According to BSE on r2SCAN, Rb3LiBr4 [R-3c] (element: Li) has a BSE core-exciton binding energy of the first Li K-edge peak of 2.4 eV and a linear dichroism at the Li 1s absorption edge of 21.80 Mb.